First-principles data

compound; space group; system; functional; remark; result
zinc blende TaC; -; (110) slab, thickness t = 10.2 Å; DFT-PBEsol; -; theoretical band gap 0.00 eV
PtNiAl2; #31; -; DFT-PBE; -; atomic volume 14.0 A^3/atom
Nb4VSe8; #194; -; DFT (r2SCAN); -; "density of states N(E) averaged over approximately EF ± 0.4 eV 0.354 states/eV per atom; spin polarization around the Fermi energy 16.39 %; largest local magnetic moment (spin contribution) 1.904 Bohr magnetons"
Mo4Se7Te; #6; neutral Se vacancy (VSe) (site 5 of 7), periodic cell with 24 atoms; HSE06@PBE; -; "theoretical largest spacing between adjacent energy levels near the Fermi level 0.691 eV; theoretical occupied-unoccupied gap 0.691 eV"
monteponite (CdO); -; (110) slab, thickness t = 6.7 Å; revPBE; -; work function Φ 4.76 eV
RuC2; #59; (100) slab, thickness t = 6.4 Å; DFT-PBEsol; -; specific surface energy 3.33 J/m^2
SnSe2; #180; (11-20) slab, thickness t = 10.0 Å; r²SCAN+D3(BJ); doubtful: it includes the strain energy of another functional's geometry; specific surface energy 0.38 J/m^2
Ta2Nb2V2C5N; #6; -; DFT-PBEsol; -; "average distance between N and its 5 nearest neighbours 2.089 Å; average distance between C and its 5 nearest neighbours 2.119 Å"
In4AlPAs4; Cm; neutral In vacancy (site 3 of 4), 30-atom cell; DFT (r2SCAN); doubtful: the moment doesn't fit the electron count, so bands are partly filled on this k-mesh; "total magnetization of the cell 1.667 Bohr magnetons; largest local magnetic moment (spin contribution) 0.212 Bohr magnetons"
RbCdScN2; Pmm2; Cs substituting for Rb, 1 in 6; DFT-PBEsol; doubtful: it includes the strain energy of another functional's geometry; substitution energy E_sub -0.11 eV
SnSi3; Pmn21; (100) surface, 8.1 Å film, hydrogen-capped; DFT (r2SCAN); -; "nucleus-to-nucleus film thickness excluding hydrogen atoms 6.227 Å; minimum interatomic distance excluding H atoms 2.340 Å"
V2MoO8; #8; sheet, 2 monolayers; r²SCAN+rVV10; doubtful; ionization potential 8.84 eV
L12 CeAl3; -; (111) slab, thickness t = 9.9 Å; DFT (r2SCAN); -; specific surface energy 1.20 J/m^2
Nb4Ta2C3; C2/m; -; DFT-PBE; -; atomic volume 14.1 A^3/atom
L12 TiPt3; -; (111) slab, thickness t = 11.3 Å; optB88-vdW; doubtful: it includes the strain energy of another functional's geometry; specific surface energy 2.02 J/m^2
Hg3Zn2SeTe4; #8; -; DFT-PBEsol; -; atomic volume 31.5 A^3/atom